According to r2SCAN, dilute-limit Ga incorporation in W3Mo [Fm-3m] has a heat of solution of Ga of 0.36 eV, a heat of solution of Ga at saturation of 1.06 eV, a change of volume by one atom of Ga of -1.3 Å³ and a binding energy of Ga with a vacancy of 0.30 eV.